DFT results

With r²SCAN, we obtain for Nb2CN in P4/nmm (-0.8% [001] uniaxial strain) a lattice constant a of 3.142 Å, a lattice constant c of 8.863 Å, a density of 8.039 g/cm³, a mean distance to the nearest neighbour of 2.196 Å, a shortest distance from N to its first shell of neighbours of 2.222 Å and a longest distance from N to its first shell of neighbours of 2.245 Å.
With SevenNet-0 (machine-learned potential), we obtain for Sc2V in P-6m2 a shear modulus (Hill average) of 15.18 GPa, a Young's modulus (Hill average) of 41.88 GPa, an elastic constant C11 of 86.68 GPa, an elastic constant C12 of 62.02 GPa, an elastic constant C13 of 30.33 GPa and an elastic constant C33 of 103.2 GPa.
With r²SCAN, we obtain for NbPbS2 in P6_3/mmc a bulk modulus of 77 GPa.
With LAK, we obtain for orthorhombic InS in Pnnm a calculated band gap of 1.6 eV. In experiments on it, the band gap is 1.9 eV (orthorhombic).